Calculated properties

beta-Ga<sub>2</sub>O<sub>3</sub>, K-on-Ga substitution, at the Ga site with 6 O neighbors (average distance 2.00 Å), spin moment 1 μB in the -1 charge state and 0 μB in the -2 charge state by r2SCAN (remark: one charge is never the lowest (negative U); the host also self-traps holes; such barriers missed their lab check, and real ones can be far lower) -> Marcus capture barrier (hole capture at charge -2) 0.00 eV
bare a-Al<sub>2</sub>O<sub>3</sub>, reaction AlCl3* + CO(g) → AlCl3(CO)* at a top Al atom (originally bonded to 3 O), 1.11 nm^2 surface supercell by RPBE//r²SCAN+rVV10 (remark: not checked against measurements; a state may be metastable; one patch of a glass that a learned potential made) -> reaction energy of the ligand's uptake 0.16 eV
V_Ga near the interface of SiO<sub>2</sub> on the polar faces of GaN, 0.6-Å depth in GaN relative to interface 1, (0001) (Ga-polar) GaN face adjoining SiO<sub>2</sub>, bonded to 3 N plus 1 O atoms by HISS (remark: one site in one model; a metastable level in HSE06; a nearby site is lower; a lower state of another sort isn't counted; includes a wider rearrangement of the stack; the same calculation in HSE06 missed its lab check) -> transition level above valence band of GaN (-1/-2) 2.56 eV
an antiparallel bilayer of H-WTe2 on SnS2 sliding from AbC AcA to AbC BaB stacking, sites lettered from the bottom, anions in capitals, strained to a common lattice by r²SCAN+rVV10 (remark: not checked against measurements; rough, as the gap is nearly or fully closed) -> change in the electrostatic potential step (vacuum above minus below) -9.4 mV, switchable 2D polarization (half the magnitude of the change in the vertical dipole per area) 0.042 pC/m, interlayer binding energy (in AbC AcA stacking) 19.30 meV/Å², sliding barrier (out of AbC AcA stacking) 30.82 meV per unit cell, sliding barrier per area (out of AbC AcA stacking) 2.755 meV/Å², sliding barrier (out of AbC BaB stacking) 5.53 meV per unit cell
amorphous Ga-Zn-O with Ga:Zn = 2:1, O atom (bonded to 3 Ga; 3.14 Å from the defect) at interstitial H (charge +1; as a hydroxyl; nearest metals Ga at 2.3 Å, Zn at 2.4 Å, Ga at 2.5 Å, Ga at 2.5 Å and Zn at 2.6 Å) by LAK on r²SCAN geometries (remark: such values missed their lab check; a learned potential made the glass) -> quadrupole coupling C_Q of ¹⁷O 5.14 MHz
gas-phase insertion reaction of SiF<sub>2</sub> with SiCl(CH<sub>3</sub>)<sub>3</sub> giving CH<sub>3</sub>SiCl(CH<sub>3</sub>)SiF<sub>2</sub>CH<sub>3</sub> by transition-state theory with Eckart tunneling on PBE0-D3(BJ)//ωB97X-D3(BJ) (remark: the same calculation in ωB97M-V missed its lab check on rates; may be far slower at low pressure) -> log10 of the rate constant in cm³ molecule⁻¹ s⁻¹ (100 °C, high-pressure limit) -32.8, log10 of the rate constant in cm³ molecule⁻¹ s⁻¹ (200 °C, high-pressure limit) -29.0, log10 of the rate constant in cm³ molecule⁻¹ s⁻¹ (300 °C, high-pressure limit) -26.5, log10 of the rate constant in cm³ molecule⁻¹ s⁻¹ (400 °C, high-pressure limit) -24.7
a-InGaZnO<sub>4</sub> (cooling rate 3 K/ps), O atom (bonded to 2 In, 1 Ga and 1 Zn; 2.74 Å from the defect) at an O vacancy holding one H (charge -1; as H on metal; the missing O was bonded to 1 In, 1 Ga and 1 Zn; nearest metals Ga at 1.6 Å, In at 1.9 Å, Zn at 1.9 Å, Ga at 3.2 Å and In at 3.5 Å) by r2SCAN (remark: such values missed their lab check; a learned potential made the glass; metals trap two of the electrons, and in HSE06 such forms are almost never as stable as charge +1; includes a lasting rearrangement of the glass) -> quadrupole coupling C_Q of ¹⁷O 2.31 MHz, field-gradient asymmetry η 0.41
the second intermediate in the aqueous cleavage of the Sn-O bond of Sn(OH)-OSnOH (a cluster model of SnO) by H2O2 (keeping its O-O bond), 3 further explicit waters, etchant at 1 mol/L, a path on which the metal first binds the new group; at this point: with the bond whole and a new group other than water on the metal by B3LYP-D4/C-PCM -> Sn-O distance (bond to the leaving group) 2.167 Å
C-type Y<sub>2</sub>O<sub>3</sub>, Ca-on-Y substitution next to an O monovacancy, charge -1, on the Y site with 6 O at 2.28 Å, atom: O with 3 Y at 2.21 to 2.30 Å and 1 Ca at 2.37 Å, 2.4 Å from the defect by PBEsol ΔSCF on r²SCAN geometries (remark: such values missed their lab check) -> core-level O 1s binding-energy shift (relative to the perfect crystal) -0.58 eV
Ir(111) with 8.8 F per nm² on its terrace, etch step *IrF5 + *F → IrF6(g) (the Ir is an adatom, and takes F from the terrace), 1.02 nm² cell by rev-vdW-DF2//r²SCAN+rVV10 (remark: not checked against measurements; a lower path may exist; the open-shell product is less sure; the path was followed in a higher electronic state) -> overall barrier (largest rise from any state to a later one, desorption included) 2.37 eV
amorphous ZrSiO4, reaction Si-O + H2 → Si-H + H-O of one molecule with one Si-O bond, at one 1.64 Å bond picked as typical, with the attacked Si bonded to 4 O, and the leaving O to 2 Si at an angle of 120° to the bond by transition-state theory on r²SCAN+rVV10 (remark: not checked against measurements; a learned potential made the glass; other bonds change too; may be several orders of magnitude too high; the search is unsure in glasses with a metal; the highest of 2 saddles; no tunnelling or back reaction) -> log10 of the rate constant in s⁻¹ (once the molecule is beside the bond, 25 °C) -28.6, log10 of the rate per bond in s⁻¹ (in equilibrium with the gas at 1 bar, 25 °C) -35.6
ordered Mg<sub>0.5</sub>Zn<sub>0.5</sub>O [Pmc2<sub>1</sub>], interstitial Ag, alloy with an ordered atomic arrangement by G0W0@r²SCAN + r²SCAN relaxation energies (remark: a lower state may be missing; less sure for a partly filled d or f shell; an unsure finite-size correction; the host's gap may be too narrow; not converged with the cell's size; not checked against measurements) -> transition level above valence band (+2/+1) 0.19 eV
wurtzite GaN [P63mc], Be on Ga's site next to Be on Ga's site, charge -1, spin 1/2, about Cs symmetry, nucleus: Be with 4 N at 1.77 to 1.83 Å, part of the defect, 1.77 Å from the atom with the most spin by r²SCAN on HSE06 geometries -> isotropic ⁹Be hyperfine coupling a 4.80 MHz, axial ⁹Be hyperfine coupling b (A∥ = a + 2b) -1.04 MHz, quadrupole coupling eQVzz/h of ⁹Be 0.24 MHz, net spin on the atom (in its Voronoi cell) -0.008 electrons
Aurivillius-phase SrBi2Ta2O9 [Cmc21], In on Ta's site by r2SCAN -> unpaired electrons (charge -1) 1, unpaired electrons (charge -2) 0.0
Ge(100)-(2×1), with one H on each dimer atom, etch step (*Ge)2GeH2 + H(g) → (*Ge)GeH3 + *Ge• (H• breaking the Ge-Ge back bond; once the site has reacted with 1 H2), 1.28 nm² cell by HSE06-D3(BJ)//r²SCAN+rVV10 (remark: its k-points omit Γ, so the gap may be too wide) -> computed gap of the thin slab with its surface states (before the step) 1.85 eV, highest occupied level of the slab (before the step, relative to vacuum) -5.12 eV, lowest unoccupied level of the slab (before the step, relative to vacuum) -3.27 eV, computed gap of the thin slab with its surface states (with the products adsorbed) 0.88 eV
Ge4SeS3 [P-1], Ni on Ge's site, an ordered alloy, on the 2i site with 3 S neighbours at a mean 2.44 Å by r²SCAN+rVV10 -> Bader charge of the Ni atom (defect charge 0) 0.75 e, Bader charge of the Ni atom (defect charge -1) 0.50 e, Bader charge of the Ni atom (defect charge -2) 0.26 e
gas-phase dissociative electron attachment e⁻ + CoCp(CO)(thf) → Co(CO)(thf)⁻ (as loosely held pieces) + Cp, thf: tetrahydrofuran by PBE0-D3(BJ)//ωB97X-D3(BJ) (remark: not checked against measurements; a ground state's spin is unsure) -> thermochemical threshold energy at 0 K 3.20 eV
boron adatom on gold (100) by r²SCAN+rVV10 (remark: the saddle lies beneath the surface) -> distance to the nearest Au atom (at the easiest hop's saddle) 2.01 Å, height above the clean surface's outermost atom (at the easiest hop's saddle) -0.46 Å, Bader charge (at the easiest hop's saddle) 0.76 e, magnitude of its Hirshfeld spin moment (at the easiest hop's saddle) 0.00 μB
wurtzite GaN alloyed with Be and Ti at 16.7% and 16.7% of the cation sites, respectively, zero stress, single Ga<sub>32</sub>Be<sub>8</sub>Ti<sub>8</sub>N<sub>48</sub> SQS, homogeneous polarization switching via the nonpolar h-BN-like phase by PBEsol (remark: not checked against measurements) -> switching barrier 290.8 meV per formula unit, energy of the reversed state relative to the start, with the dopants left in place 0.4 meV per formula unit, spontaneous polarization (half the charge switched along c) 133.9 μC/cm²
wurtzite GaN alloyed with Ca and Nb at 8.33% and 4.17% of the cation sites, respectively, stress-free, Ga<sub>42</sub>Ca<sub>4</sub>Nb<sub>2</sub>N<sub>48</sub> SQS supercell, one configuration, monodomain by HSE06 (remark: not checked against measurements) -> piezoelectric constant e33 0.96 C/m², piezoelectric constant e31 -0.40 C/m², piezoelectric constant e15 -0.27 C/m², piezoelectric constant e31,f of a clamped film -0.73 C/m²
O-site N near the a-Al<sub>2</sub>O<sub>3</sub>/a-InGa<sub>3</sub>Zn<sub>2</sub>O<sub>8</sub> interface, 0.7 Å from interface 1 in a-Al<sub>2</sub>O<sub>3</sub>, coordinated by 3 Al by HISS (remark: one site in one model; the same calculation in HSE06 missed its lab check) -> transition level above valence band of amorphous InGa3Zn2O8 (0/-1) 2.78 eV
silicon (space group Fd-3m) with a substitutional manganese concentration of 1.5×10²¹ atoms/cm³ (3.12 at.%), periodic dopants in charge state q = 0, undoped lattice parameters from r2SCAN by r2SCAN -> mean linear lattice strain if the cell were freed 0.175 %, linear lattice strain per dopant density 1.13 Å³
zincblende ZnS [F-43m], N-on-S substitution, charge -1, atom: Zn with 1 N at 1.95 Å and 3 S at 2.42 Å, 2.0 Å from the defect by r2SCAN -> Bader charge of Zn (ground state) 0.99 e, change in the Bader charge of Zn (from the perfect crystal) 0.04 e
(001)Si/SiO<sub>2</sub> structure (model no. 2), Si atom (bonded to 3 O at 1.61 to 1.65 Å and 1 Si at 2.49 Å; 1.2 Å from the defect's centre; 5.6 Å into the amorphous SiO2 from the other interface) at an O vacancy (charge 0; 5.2 Å into the amorphous SiO2 from the interface) in a stack by HSE06 (remark: one small model of the interface) -> intrinsic-atomic-orbital (IAO) charge of Si (ground state) 1.40 e
a single Na adatom on W(100) by transition-state theory on r²SCAN+rVV10 (remark: this method missed its lab check on barriers; the program warned about an electronic state; the slab's magnetism may be an artefact) -> rate per path of hopping in the second easiest direction (25 °C) 1.4e+10 s⁻¹, rate per path of hopping in the second easiest direction (100 °C) 3.9e+10 s⁻¹
hexagonal SiC (4H, P6₃mc) with 3.0×10²¹ Zn atoms/cm³ occupying 6.25% of the Si positions, ordered array of neutral impurities on hexagonal (h) sites, 4 nearest-neighbor C, pure host's r2SCAN lattice, local symmetry 3m, spin-orbit coupling neglected by LAK on r²SCAN geometries (remark: not checked against measurements; another form is close in energy, and other methods may prefer it; its carriers are neither clearly free nor bound) -> magnetic moment per dopant 0.38 μB, magnetic moment on Zn 0.04 μB, magnetic moment on Zn's neighbors 0.18 μB
amorphous form of AlOF, ligand transfer F* + Ga(CH3)3 → CH3* + GaF(CH3)2, which hands CH3 to a top Al atom (originally bonded to 4 F and 2 O), 1.39 nm^2 surface supercell by r²SCAN+rVV10 (remark: one site of one small amorphous model; the ligand ends on another atom; the starting site has a lower form) -> zero-point correction to the reaction energy (from the separated reactants to the separated products) 0.00 eV
amorphous In-Ga-O with In:Ga = 2:1, O atom (bonded to 3 In; to 4 In without the defect; 2.70 Å from the defect) at an O vacancy holding one H (charge -1; as H on metal; the missing O was bonded to 4 In; nearest metals In at 2.0 Å, In at 2.2 Å, In at 2.4 Å, In at 2.6 Å and Ga at 3.4 Å) by r2SCAN (remark: not checked against measurements; a learned potential made the glass; it may ionize in a larger cell; metals trap two of the electrons, and in HSE06 such forms are almost never as stable as charge +1; includes a lasting rearrangement of the glass; without the cell's charged background, about 0.2 eV higher per unit of positive charge; with the core hole its sign may differ) -> initial-state O 1s binding-energy shift (relative to its element's mean in the defect-free film) 0.20 eV, initial-state O 1s binding-energy shift (relative to the same atom without the defect) 0.41 eV
gas-phase dissociative ionization e⁻ + BBr3(PMe3) → BBr3⁺ + PMe3 + 2 e⁻ by CCSD(T)//ωB97X-D3(BJ) (remark: not checked against measurements) -> thermochemical threshold energy at 0 K 12.01 eV
NbN (niobium nitride) [P-6m2], Sb impurity, Δμ<sub>i</sub> ≤ 0 and vacancy E<sub>f</sub> ≥ 0 as the only bounds on the rich limits, no limits from other compounds by r2SCAN (remark: this method missed its lab check) -> equilibrium activation energy of diffusion by Nb vacancies, from its most stable site (Nb-rich) 6.43 eV, equilibrium activation energy of diffusion by Nb vacancies, from its most stable site (N-rich) 3.78 eV
scission of surface-bound CH<sub>3</sub>CH into surface-bound CH<sub>3</sub> and CH on the Hf/N termination of HfN(100) by harmonic transition-state theory on optB88-vdW//rev-vdW-DF2 (remark: the same calculation in rev-vdW-DF2 missed its lab check on barriers) -> log10 of the forward rate constant in s⁻¹ (200 °C) -6.9, log10 of the forward rate constant in s⁻¹ (300 °C) -3.4, log10 of the forward rate constant in s⁻¹ (400 °C) -1.0, log10 of the backward rate constant in s⁻¹ (300 °C, per site at unit coverages) -2.7
thermal ALD of RuAl on Al/Ru-terminated RuAl(110) from RuCp2, then Al(CH3CH(CH2)CH3)3, doses: 10 Pa for 2 s then 100 Pa for 10 s, with 5 s purges by a mean-field microkinetic model on rev-vdW-DF2 (worse than guessing on published processes) (remark: this model missed its lab check; the model has no sink for the precursor's carbon, so any that stays limits growth; no growth of RuAl, with solid C favoured; that may be false, as this functional puts deposition too far uphill; the co-reactant alone keeps depositing its own metal) -> net Al growth per cycle (200 °C) 0.0091 atoms/nm², net Ru growth per cycle (200 °C) 0.00 atoms/nm²